Crystal; Symmetry; Case; Functional; Remark; Result
tungsten disulphide; -; nanosheet, ε_xx = +4.5%, other strain components zero, x ∥ shortest lattice vector; rSCAN; -; "energy relative to the unstrained structure 25.29 meV atom⁻¹; uniaxial stress (tension positive) 5.945 N/m"
C8 Hf2 Ta3 V3; Pm, monoclinic; biaxially strained by +2% in the (100) plane; DFT (PBE); doubtful; energy relative to the unstrained structure 15.85 meV atom⁻¹
In2PAs; P-4m2; +2% biaxial strain in the (110) plane; GFN1-xTB (tight binding); -; "energy relative to the unstrained structure 3.963 meV atom⁻¹; average in-plane normal stress (+ tensile, − compressive) 1.155 GPa"
Br1 Cl1 K2; R-3m, rhombohedral; biaxially strained by -2% in the (0001) plane; vdW-DF2; -; "energy relative to the unstrained structure 2.127 meV atom⁻¹; average in-plane normal stress (+ tensile, − compressive) -0.502 GPa"
WO3; Pm-3m; +1% biaxial strain in the (001) plane; AM05; -; "energy relative to the unstrained structure 5.415 meV atom⁻¹; average in-plane normal stress (+ tensile, − compressive) 6.536 GPa"
cubic gallium(III) arsenide; -; biaxially strained by -1.5% in the (110) plane; DFT-LDA; -; "energy relative to the unstrained structure 5.130 meV atom⁻¹; average in-plane normal stress (+ tensile, − compressive) -2.496 GPa"
Pb3 Se1 Sn1 Te3; P4/mmm, tetragonal; -0.5% strain applied along the [110] axis; GFN1-xTB (tight binding); -; "energy relative to the unstrained structure 0.720 meV atom⁻¹; uniaxial stress σ (positive in tension) -1.654 GPa"
GeScSbSe4; I-4m2; -1.2% uniaxial strain along [001]; PET-OMat-S (machine-learned potential); -; "energy relative to the unstrained structure 1.421 meV atom⁻¹; uniaxial stress σ (positive in tension) -1.515 GPa"
Mo3 S8 W1; Imm2, orthorhombic; biaxially strained by -1% in the (010) plane; PET-OMat-S+D3(BJ) (machine-learned potential); -; "energy relative to the unstrained structure 2.865 meV atom⁻¹; average in-plane normal stress (+ tensile, − compressive) -2.689 GPa"
Ta5WC6; Cmmm; -1% uniaxial strain along [001]; DFT (PBE); doubtful; energy relative to the unstrained structure 2.987 meV atom⁻¹
Al1 Ga1 P2; Pmc21, orthorhombic; under +3.38% shear between [010] and [001]; GFN1-xTB (tight binding); -; "energy relative to the unstrained structure 2.318 meV atom⁻¹; τ 1.039 GPa"
Hg5 S4 Te1; I-4m2, tetragonal; biaxially strained by +1% in the (100) plane; DFT (PBEsol); -; "energy relative to the unstrained structure 1.285 meV atom⁻¹; average in-plane normal stress (+ tensile, − compressive) 0.784 GPa"
H6 Mg2 Os1; Fm-3m, cubic; biaxially strained by +1.5% in the (111) plane; PET-OMat-S (machine-learned potential); -; "energy relative to the unstrained structure 1.767 meV atom⁻¹; average in-plane normal stress (+ tensile, − compressive) 2.249 GPa"
Cd2 S1 Se1; P3m1, trigonal; +2% strain applied along the [0001] axis; PBE+D3(BJ); -; "energy relative to the unstrained structure 2.001 meV atom⁻¹; uniaxial stress σ (positive in tension) 1.248 GPa"
brookite titania; Pbca, orthorhombic; [001] axis strained by -3%, remaining dimensions unchanged; PET-OMAD-S (machine-learned potential); -; "energy relative to the unstrained structure 9.350 meV atom⁻¹; uniaxial stress σ (positive in tension) -9.637 GPa"
1T-HfS2; P-3m1; +1.5% biaxial strain in the (0001) plane; PET-OMAD-S+D3(BJ) (machine-learned potential); -; "energy relative to the unstrained structure 4.350 meV atom⁻¹; average in-plane normal stress (+ tensile, − compressive) 2.291 GPa"
B27 iron monoboride; -; -2.25% biaxial strain in (001), no Poisson relaxation; DFT (PBE); doubtful; energy relative to the unstrained structure 18.36 meV atom⁻¹
Ti3Co3Ge2Si; P-62m; -4.5% biaxial strain in the (0001) plane; DFT (PBEsol); doubtful; energy relative to the unstrained structure 52.79 meV atom⁻¹
Cr4 S3 Se3; R3, rhombohedral; +1.6% strain applied along the [0001] axis; SevenNet-l3i5 (machine-learned potential); -; "energy relative to the unstrained structure 0.751 meV atom⁻¹; uniaxial stress σ (positive in tension) 0.824 GPa"
Mg1 O2 Zn1; P3m1, trigonal; biaxially strained by +1.6% in the (0001) plane; rigid-ion Morse (force field); -; "energy relative to the unstrained structure 2.453 meV atom⁻¹; average in-plane normal stress (+ tensile, − compressive) 1.857 GPa"
platinum(IV) sulfide; P-3m1, trigonal; -1% strain applied along the [11-20] axis; MACE-MPA-0+D3(BJ) (machine-learned potential); doubtful: it relaxed to a cell whose proportions differ from the given one's by over 8%; "energy relative to the unstrained structure 0.728 meV atom⁻¹; uniaxial stress σ (positive in tension) -1.268 GPa"
Ga3 N8 V3; P-6, hexagonal; [11-20] axis strained by +1.6%, remaining dimensions unchanged; r2SCAN meta-GGA; -; "energy relative to the unstrained structure 2.333 meV atom⁻¹; uniaxial stress σ (positive in tension) 3.617 GPa"
CdI2-type nickel dioxide; -; +1% biaxial strain in (0001), no Poisson relaxation; PET-MAD-S 1.6+D3(BJ) (machine-learned potential); -; "energy relative to the unstrained structure 2.830 meV atom⁻¹; average in-plane normal stress (+ tensile, − compressive) 4.327 GPa"
C2 Nb1 Si1; P3m1, trigonal; +1.6% biaxial strain in (0001), no Poisson relaxation; PET-OMat-S (machine-learned potential); -; "energy relative to the unstrained structure 8.174 meV atom⁻¹; average in-plane normal stress (+ tensile, − compressive) 6.240 GPa"
Al2 Ga2 Ge1 O8; C2/m, monoclinic; -0.5% strain applied along the [010] axis; PET-MAD-S 1.6 (machine-learned potential); -; "energy relative to the unstrained structure 0.235 meV atom⁻¹; uniaxial stress σ (positive in tension) -1.581 GPa"
Ba1 Mn2 Sb2; I4/mmm, tetragonal; -1.2% strain applied along the [110] axis; MACE-MPA-0 (machine-learned potential); not the ground state; "energy relative to the unstrained structure 0.501 meV atom⁻¹; uniaxial stress σ (positive in tension) -0.513 GPa"
Ge4 Si1; Imma, orthorhombic; biaxially strained by -1.5% in the (001) plane; GFN1-xTB (tight binding); -; "energy relative to the unstrained structure 3.836 meV atom⁻¹; average in-plane normal stress (+ tensile, − compressive) -1.754 GPa"
Re2Se3S; -; sheet, -1.5% biaxial strain in its plane; PET-MAD-S 1.6 (machine-learned potential); -; "energy relative to the unstrained structure 6.415 meV atom⁻¹; mean normal membrane stress (tension positive) -2.180 N/m"
Ge1 La1 O8 Si1 Ta1; I-4m2, tetragonal; +1.5% biaxial strain in (100), no Poisson relaxation; PET-OMAD-S (machine-learned potential); -; "energy relative to the unstrained structure 7.687 meV atom⁻¹; average in-plane normal stress (+ tensile, − compressive) 6.323 GPa"
nickel thiophosphate; -; nanosheet, biaxial strain ε_∥ = +3%; PET-OMAD-S (machine-learned potential); -; "energy relative to the unstrained structure 17.09 meV atom⁻¹; mean normal membrane stress (tension positive) 3.063 N/m"
sulvanite-type Cu3TaSe4; P-43m; +1.6% uniaxial strain along [111]; PET-OMat-S (machine-learned potential); -; "energy relative to the unstrained structure 0.735 meV atom⁻¹; uniaxial stress σ (positive in tension) 0.648 GPa"
Cr1 Mo5 N8 Zr2; P2/m, monoclinic; +3.6% biaxial strain in (001), no Poisson relaxation; PET-OMat-S (machine-learned potential); -; "energy relative to the unstrained structure 44.60 meV atom⁻¹; average in-plane normal stress (+ tensile, − compressive) 17.62 GPa"